crystal; case; theory; remark; result
gaseous MoMeF4; name: tetrafluoro(methyl)molybdenum; G0W0@ωB97X-D3(BJ)//ωB97X-D3(BJ); not checked against measurements; "binding energy of occupied level 7 (counted from the highest, with levels of like energy grouped) 14.9 eV; binding energy of occupied level 8 (counted from the highest, with levels of like energy grouped) 15.4 eV; binding energy of occupied level 9 (counted from the highest, with levels of like energy grouped) 15.8 eV; binding energy of occupied level 10 (counted from the highest, with levels of like energy grouped) 15.9 eV; binding energy of occupied level 11 (counted from the highest, with levels of like energy grouped) 16.1 eV; binding energy of occupied level 12 (counted from the highest, with levels of like energy grouped) 16.4 eV"
gaseous Fe(CO)4(PH3); name: tetracarbonyl(phosphine)iron; G0W0@ωB97X-D3(BJ)//ωB97X-D3(BJ); not checked against measurements; "binding energy of occupied level 7 (counted from the highest, with levels of like energy grouped) 15.3 eV; binding energy of occupied level 8 (counted from the highest, with levels of like energy grouped) 15.7 eV; binding energy of occupied level 9 (counted from the highest, with levels of like energy grouped) 15.7 eV; binding energy of occupied level 10 (counted from the highest, with levels of like energy grouped) 16.0 eV; binding energy of occupied level 11 (counted from the highest, with levels of like energy grouped) 16.5 eV; binding energy of occupied level 12 (counted from the highest, with levels of like energy grouped) 18.5 eV"
gaseous IrMe2; name: dimethyliridium; G0W0@ωB97X-D3(BJ)//ωB97X-D3(BJ); not checked against measurements; "binding energy of occupied level 7 (counted from the highest, with levels of like energy grouped) 11.4 eV; binding energy of occupied level 8 (counted from the highest, with levels of like energy grouped) 11.5 eV; binding energy of occupied level 9 (counted from the highest, with levels of like energy grouped) 14.1 eV; binding energy of occupied level 10 (counted from the highest, with levels of like energy grouped) 14.5 eV; binding energy of occupied level 11 (counted from the highest, with levels of like energy grouped) 22.0 eV"
gaseous InHF; name: fluorohydridoindium; G0W0@ωB97X-D3(BJ)//ωB97X-D3(BJ); not checked against measurements; "binding energy of occupied level 7 (counted from the highest, with levels of like energy grouped) 15.0 eV; binding energy of occupied level 8 (counted from the highest, with levels of like energy grouped) 25.3 eV; binding energy of occupied level 9 (counted from the highest, with levels of like energy grouped) 25.6 eV; binding energy of occupied level 10 (counted from the highest, with levels of like energy grouped) 34.0 eV"
gaseous SiFBrI2; name: bromofluorodiiodosilane; G0W0@ωB97X-D3(BJ)//ωB97X-D3(BJ); -; "binding energy of occupied level 7 (counted from the highest, with levels of like energy grouped) 12.8 eV; binding energy of occupied level 8 (counted from the highest, with levels of like energy grouped) 13.0 eV; binding energy of occupied level 9 (counted from the highest, with levels of like energy grouped) 15.5 eV; binding energy of occupied level 10 (counted from the highest, with levels of like energy grouped) 16.6 eV; binding energy of occupied level 11 (counted from the highest, with levels of like energy grouped) 18.8 eV"
gaseous Mo(allyl)(CO); name: (allyl)(carbonyl)molybdenum; G0W0@ωB97X-D3(BJ)//ωB97X-D3(BJ); "not checked against measurements; a ground state's spin is unsure"; "binding energy of occupied level 7 (counted from the highest, with levels of like energy grouped) 12.9 eV; binding energy of occupied level 8 (counted from the highest, with levels of like energy grouped) 13.5 eV; binding energy of occupied level 9 (counted from the highest, with levels of like energy grouped) 13.6 eV; binding energy of occupied level 10 (counted from the highest, with levels of like energy grouped) 13.6 eV; binding energy of occupied level 11 (counted from the highest, with levels of like energy grouped) 14.4 eV; binding energy of occupied level 12 (counted from the highest, with levels of like energy grouped) 16.1 eV"
gaseous TiCl(OEt); name: chloro(ethoxo)titanium; G0W0@ωB97X-D3(BJ)//ωB97X-D3(BJ); not checked against measurements; "binding energy of occupied level 7 (counted from the highest, with levels of like energy grouped) 11.9 eV; binding energy of occupied level 8 (counted from the highest, with levels of like energy grouped) 13.8 eV; binding energy of occupied level 9 (counted from the highest, with levels of like energy grouped) 14.7 eV; binding energy of occupied level 10 (counted from the highest, with levels of like energy grouped) 16.1 eV; binding energy of occupied level 11 (counted from the highest, with levels of like energy grouped) 16.4 eV; binding energy of occupied level 12 (counted from the highest, with levels of like energy grouped) 20.5 eV"
gaseous NbOBr3; name: tribromooxoniobium; G0W0@ωB97X-D3(BJ)//ωB97X-D3(BJ); not checked against measurements; "binding energy of occupied level 7 (counted from the highest, with levels of like energy grouped) 13.9 eV; binding energy of occupied level 8 (counted from the highest, with levels of like energy grouped) 14.0 eV; binding energy of occupied level 9 (counted from the highest, with levels of like energy grouped) 24.4 eV; binding energy of occupied level 10 (counted from the highest, with levels of like energy grouped) 28.0 eV"
gaseous IrS2; name: iridium disulfide; G0W0@ωB97X-D3(BJ)//ωB97X-D3(BJ); "not checked against measurements; spin-contaminated"; "binding energy of occupied level 7 (counted from the highest, with levels of like energy grouped) 10.7 eV; binding energy of occupied level 8 (counted from the highest, with levels of like energy grouped) 11.2 eV; binding energy of occupied level 9 (counted from the highest, with levels of like energy grouped) 11.6 eV; binding energy of occupied level 10 (counted from the highest, with levels of like energy grouped) 12.4 eV; binding energy of occupied level 11 (counted from the highest, with levels of like energy grouped) 12.4 eV; binding energy of occupied level 12 (counted from the highest, with levels of like energy grouped) 13.2 eV"
gaseous NbCl4(NHMe); name: tetrachloro(methylamido)niobium; G0W0@ωB97X-D3(BJ)//ωB97X-D3(BJ); not checked against measurements; "binding energy of occupied level 7 (counted from the highest, with levels of like energy grouped) 12.4 eV; binding energy of occupied level 8 (counted from the highest, with levels of like energy grouped) 12.9 eV; binding energy of occupied level 9 (counted from the highest, with levels of like energy grouped) 13.4 eV; binding energy of occupied level 10 (counted from the highest, with levels of like energy grouped) 13.5 eV; binding energy of occupied level 11 (counted from the highest, with levels of like energy grouped) 13.7 eV; binding energy of occupied level 12 (counted from the highest, with levels of like energy grouped) 13.8 eV"